First-principles data

HISS gives the (100) surface of Mg2Cd3Te5 (Imm2) (9.2 Å film) a valence band maximum below the vacuum level of 6.32 eV.

DFT-PBEsol predicts that the (0 0 1) facet of CsInBr<sub>2</sub> (C2/c) (10.0 Å thick film) has a valence band maximum below the vacuum level of 4.40 eV.

DFT-r2SCAN gives the (11-20) surface of CaO (P63/mmc) (9.9 Å film) a valence band maximum below the vacuum level of 4.04 eV.

r²SCAN+D3(BJ) predicts that the (100) surface of In3Ga2As5 (C2) (18.7 Å film) has a valence band maximum below the vacuum level of 4.62 eV.

sX-LDA predicts that the (0 0 1) facet of Rb<sub>2</sub>ZrCl<sub>2</sub>I<sub>4</sub> (C2/m) (19.2 Å thick film) has a valence band maximum below the vacuum level of 6.18 eV.

HSE12 predicts that the (1 1 0) facet of Ag<sub>2</sub>HgGeS<sub>2</sub>Te<sub>2</sub> (Fmm2) (15.0 Å thick film) (remark: doubtful: this k-mesh is coarse for a metal) has a valence band maximum below the vacuum level of 5.55 eV.

DFT-r2SCAN predicts that the (0 1 0) facet of Cs<sub>2</sub>Tl<sub>3</sub>Cl<sub>5</sub> (C2/m) (4.6 Å thick film) has a valence band maximum below the vacuum level of 5.41 eV.

HSE06+D3 gives a 2D sheet of GaAlSeS (P3m1) (thickness of 4 layers) (remark: doubtful) a valence band maximum below the vacuum level of 4.40 eV.

HISS predicts that a neutral Te vacancy (next to 3 Hf) in a sheet of Hf2PtSe4Te2 (27-atom cell) (remark: doubtful) has a valence band maximum below the vacuum level of 5.72 eV.

DFT-HSE06 gives the (0 1 0) facet of Cs<sub>2</sub>Li<sub>3</sub>At<sub>5</sub> (C2/m) (9.6 Å thick film) a valence band maximum below the vacuum level of 6.02 eV.

DFT-r2SCAN gives the (0 1 0) facet of GaAlS<sub>3</sub> (Pnma) (7.1 Å thick film) a valence band maximum below the vacuum level of 6.95 eV.

optB88-vdW gives the (1 0 0) facet of orthorhombic NaBF<sub>4</sub> (10.2 Å thick film) (remark: doubtful: the cell isn't fully relaxed) a valence band maximum below the vacuum level of 9.72 eV.

DFT-r2SCAN gives a film with its surfaces parallel to the (110) planes of RbScO<sub>2</sub> (thickness: approx. 10 Å, indexing: ordered cell, substitution: Cs for outermost Rb) a valence band maximum below the vacuum level of 4.17 eV.

optB88-vdW predicts that the (0 0 1) facet of Mg<sub>4</sub>VO<sub>5</sub> (I4/m) (8.5 Å thick film) (remark: not the ground state) has a valence band maximum below the vacuum level of 1.65 eV.

DFT-r2SCAN predicts that the (1 1 0) facet of BaScAuTe<sub>3</sub> (Cmcm) (4.2 Å thick film) (remark: doubtful: the cells may differ in a second way, such as a distortion that only some of them made, so their differences needn't come from the stated change) has a valence band maximum below the vacuum level of 4.57 eV.

HISS gives the (0 0 1) facet of MgV<sub>4</sub>S<sub>8</sub> (F-43m) (4.9 Å thick film) (remark: doubtful: the cells may be in different spin or electronic states, so their differences needn't come from the stated change) a valence band maximum below the vacuum level of 6.99 eV.

DFT-r2SCAN gives the (0 0 1) facet of GeSi<sub>2</sub> (Pmna) (film thickness: 5.5 Å, termination: H) a valence band maximum below the vacuum level of 5.28 eV.

DFT (LDA) gives the (11-20) facet of Mg<sub>2</sub>SeTe (R3m) (6.6 Å thick film) a valence band maximum below the vacuum level of 5.88 eV.

DFT-HSE06 predicts that the (1 0 0) facet of Cs<sub>2</sub>MoOBr<sub>5</sub> (I4mm) (11.2 Å thick film) has a valence band maximum below the vacuum level of 6.68 eV.

DFT-HSE06 gives the (010) surface of CaIrO4 (P21/c) (7.7 Å film) (remark: doubtful: this k-mesh is coarse for a metal) a valence band maximum below the vacuum level of 5.73 eV.

DFT-r2SCAN predicts that the (1 1 0) facet of InGaNAs (Pmc2<sub>1</sub>) (13.2 Å thick film) has a valence band maximum below the vacuum level of 5.30 eV.

SCAN+rVV10 gives the (010) surface of CdSiN2 (Pna21) (13.3 Å film) a valence band maximum below the vacuum level of 5.76 eV.

DFT-PBEsol predicts that the (1 1 0) facet of Cs<sub>2</sub>Al<sub>2</sub>P<sub>2</sub>S (C2/m) (11.2 Å thick film) has a valence band maximum below the vacuum level of 3.35 eV.

HISS predicts that substitutional aluminum on the boron site (Al<sub>B</sub>) in a sheet of AgBSe<sub>2</sub> (1/8 substitution) (remark: doubtful) has a valence band maximum below the vacuum level of 6.45 eV.

DFT-HSE06 predicts that the (0 1 0) facet of Mg<sub>2</sub>Zn<sub>2</sub>S<sub>3</sub>Te (Cm) (8.0 Å thick film) has a valence band maximum below the vacuum level of 6.59 eV.

DFT-r2SCAN gives a 2D sheet of Hf<sub>4</sub>ZrSe<sub>8</sub>Te<sub>2</sub> a valence band maximum below the vacuum level of 5.15 eV.

HSE06+D3 gives a 2D sheet of Hf<sub>2</sub>ZrTiSe<sub>8</sub> (C2/m) (thickness of 3 layers) a valence band maximum below the vacuum level of 5.93 eV.

TASK predicts that a (010) film of K2NaGaAs2 (about 7 Å thick) has a valence band maximum below the vacuum level of 1.70 eV.

rev-vdW-DF2 predicts that substitutional antimony on the platinum site (Sb<sub>Pt</sub>) (next to 6 S) in a sheet of Pt<sub>3</sub>SeS<sub>5</sub> (1/9 substitution) (remark: doubtful) has a valence band maximum below the vacuum level of 4.76 eV.

DFT-PBEsol gives the (0 1 0) facet of CsPO<sub>2</sub>H<sub>2</sub> (Pnma) (9.9 Å thick film) a valence band maximum below the vacuum level of 5.41 eV.

MS-B86bl gives a neutral sulfur vacancy (V<sub>S</sub>) (site 5 of 6) in a sheet of Sb<sub>3</sub>AsS<sub>6</sub> (periodic cell with 40 atoms) (remark: doubtful) a valence band maximum below the vacuum level of 5.17 eV.

mBEEF gives the (0 1 0) facet of Ga<sub>5</sub>P<sub>4</sub>Sb (Cm) (7.9 Å thick film) a valence band maximum below the vacuum level of 5.58 eV.